Simulation summary

Compound	System	Functional	Remark	Result
amorphous Si3N4 with 4.3 NH2 and 4.3 NH per 100 Å² of surface	reaction N-H* + Hf(NMe2)4 → N-Hf(NMe2)3* + HNMe2 (Hf(NMe2)4 = tetrakis(dimethylamido)hafnium) at a full inhibitor layer of butylamine (bound by BuNH2 → C4H11N*; 1.7 per nm²), 10 Pa gas pressure, 1.16 nm² cell	transition-state theory on rev-vdW-DF2//r2SCAN+rVV10	not checked against measurements; its edge-sharing tetrahedra may be unusually reactive; one patch of a glass that a learned potential made; the reference layer relaxed to a lower form; the slab has a lower form; with estimated vibrations	Arrhenius activation energy of the reaction from the adsorbed state (250 °C) 0.42 eV; log10 of the rate constant of the reaction from the adsorbed state in s⁻¹ (250 °C) 9.1; log10 of the reverse rate constant in s⁻¹ (250 °C) 7.3; log10 of the reaction probability per collision (250 °C) -6.7
amorphous SiO2 slab terminated by 4.1 F per nm²	reaction F* + BuSH → SBu* + HF (BuSH = butanethiol), 10 Pa gas pressure, 1.45 nm² cell	transition-state theory on r2SCAN+rVV10	this method missed its lab check on sticking probabilities; one patch of a glass that a learned potential made; the slab has a lower form; with estimated vibrations	Arrhenius activation energy of the reaction from the adsorbed state (250 °C) 1.75 eV; log10 of the prefactor of the reaction from the adsorbed state in s⁻¹ (250 °C) 12.4; log10 of the rate constant of the reaction from the adsorbed state in s⁻¹ (250 °C) -4.4; log10 of the reverse rate constant in s⁻¹ (250 °C) 4.6; log10 of the reaction probability per collision (250 °C) -16.3
amorphous HfO2 with 6.7 OH per nm²	reaction O-H* + MoO2Cl2 → O-MoO2Cl* + HCl at a full inhibitor layer of trimethoxy(propyl)silane (bound by Si(nPr)(OMe)3 + H* → SiC5H13O2* + CH4O; 2.5 per nm²), less one molecule per cell,, 1.19 nm² cell, gas at 10 Pa	transition-state theory on r2SCAN+rVV10	not checked against measurements; an unconfirmed saddle; one patch of a glass that a learned potential made; with estimated vibrations	Arrhenius activation energy of the reaction from the adsorbed state (400 °C) 0.83 eV; log10 of the prefactor of the reaction from the adsorbed state in s⁻¹ (400 °C) 13.2; log10 of the rate constant of the reaction from the adsorbed state in s⁻¹ (400 °C) 7.0; log10 of the reverse rate constant in s⁻¹ (400 °C) 11.3; log10 of the reaction probability per collision (400 °C) 0.0
amorphous Al2O3 surface with an OH density of 7.2 nm⁻²	reaction O-H* + HfCpCl3 → O-Hf(C5H5)Cl2* + HCl (HfCpCl3 = trichloro(cyclopentadienyl)hafnium), 10 Pa gas pressure, 1.11 nm² cell	transition-state theory on ωB97M-V//r2SCAN+rVV10	r2SCAN+rVV10 missed its lab check on sticking probabilities; a higher saddle may lie on the way; a lower path may exist; includes a surface proton's move; one patch of a glass that a learned potential made; other bonds change too; the slab has a lower form; with estimated vibrations	Arrhenius activation energy of the reaction from the adsorbed state (250 °C) 1.03 eV; log10 of the rate constant of the reaction from the adsorbed state in s⁻¹ (250 °C) 3.6
Cu(111) (clean surface)	reaction AlMe2(OiPr) → AlMe(OiPr)* + Me* (AlMe2(OiPr) = isopropoxodimethylaluminium) at a full inhibitor layer of acetylacetone (enol) (bound by Hacac → C5H7O2* + ½ H2; 2.7 per nm²), less one molecule per cell,, 10 Pa gas pressure, 1.48 nm² cell	transition-state theory on r2SCAN+rVV10	not checked against measurements; a lower path may exist; from a constrained structure, not a true saddle; the inhibitors move aside, over an unknown barrier; with estimated vibrations	Arrhenius activation energy of the reaction from the adsorbed state (250 °C) 0.82 eV; log10 of the prefactor of the reaction from the adsorbed state in s⁻¹ (250 °C) 13.1; log10 of the rate constant of the reaction from the adsorbed state in s⁻¹ (250 °C) 5.2; log10 of the reverse rate constant in s⁻¹ (250 °C) 10.8; log10 of the forward rate per site in s⁻¹, ignoring the reverse reaction (250 °C) 4.3
pristine (100) surface of TiN	reaction [C2H3O2]* + Mo(C6H6)2 → [C2H3O2]Mo(C6H6)* + C6H6 at a full inhibitor layer of acetic acid (bound by AcOH → C2H3O2* + ½ H2; 5.6 per nm²), 10 Pa gas pressure, 1.78 nm² cell	transition-state theory on r2SCAN+rVV10	not checked against measurements; from a constrained structure, not a true saddle; with estimated vibrations	Arrhenius activation energy of the reaction from the adsorbed state (250 °C) 3.63 eV; log10 of the prefactor of the reaction from the adsorbed state in s⁻¹ (250 °C) 12.7; log10 of the rate constant of the reaction from the adsorbed state in s⁻¹ (250 °C) -22.3; log10 of the reverse rate constant in s⁻¹ (250 °C) -3.9
W(110) (clean surface)	reaction HfCl4 → HfCl3* + Cl* at a full inhibitor layer of acetic acid (bound by AcOH → C2H3O2* + ½ H2; 7.4 per nm²), 10 Pa gas pressure, 1.48 nm² cell	transition-state theory on optB88-vdW//r2SCAN+rVV10	not checked against measurements; from a constrained structure, not a true saddle; the inhibitors move aside, over an unknown barrier; the top may be a constrained point on the way into the layer; with estimated vibrations	Arrhenius activation energy of the reaction from the adsorbed state (250 °C) 1.85 eV; log10 of the rate constant of the reaction from the adsorbed state in s⁻¹ (250 °C) -4.7; log10 of the reverse rate constant in s⁻¹ (250 °C) 8.3; log10 of the forward rate per site in s⁻¹, ignoring the reverse reaction (250 °C) -9.9
Ru(0001) (clean surface)	reaction Ru(tmm)(CO)3 → Ru(tmm)(CO)2* + CO* (Ru(tmm)(CO)3 = tricarbonyl(trimethylenemethane)ruthenium) at a full inhibitor layer of benzenethiol (bound by PhSH → C6H5* + S* + ½ H2; 1.9 per nm²), less one molecule per cell,, 10 Pa gas pressure, 1.57 nm² cell	transition-state theory on optB88-vdW//r2SCAN+rVV10	not checked against measurements; from a constrained structure, not a true saddle; with estimated vibrations	Arrhenius activation energy of the reaction from the adsorbed state (250 °C) 0.21 eV; log10 of the rate constant of the reaction from the adsorbed state in s⁻¹ (250 °C) 11.1; log10 of the reverse rate constant in s⁻¹ (250 °C) 8.8; log10 of the forward rate per site in s⁻¹, ignoring the reverse reaction (250 °C) 4.2
Mo(110) (clean surface)	reaction Si(nPr)(OMe)3 → SiC5H13O2* + CH2O* + H* (in which further bonds part too; Si(nPr)(OMe)3 = trimethoxy(propyl)silane), 10 Pa gas pressure, 1.12 nm² cell	transition-state theory on r2SCAN+rVV10	this method missed its lab check on sticking probabilities; the adsorbed molecule has a nearly broken bond; with estimated vibrations	Arrhenius activation energy of the reaction from the adsorbed state (250 °C) 0.35 eV; log10 of the prefactor of the reaction from the adsorbed state in s⁻¹ (250 °C) 13.3; log10 of the rate constant of the reaction from the adsorbed state in s⁻¹ (250 °C) 9.9
Co(0001) (clean surface)	reaction Zr(NMe2)4 → C8H23N4Zr* + H* (by C-H scission; Zr(NMe2)4 = tetrakis(dimethylamido)zirconium), 10 Pa gas pressure, 0.84 nm² cell	transition-state theory on optB88-vdW//r2SCAN+rVV10	r2SCAN+rVV10 missed its lab check on sticking probabilities; crowded by its periodic images; with estimated vibrations	Arrhenius activation energy of the reaction from the adsorbed state (250 °C) 0.64 eV; log10 of the rate constant of the reaction from the adsorbed state in s⁻¹ (250 °C) 7.0; log10 of the reverse rate constant in s⁻¹ (250 °C) 6.1; log10 of the reaction probability per collision (250 °C) 0.0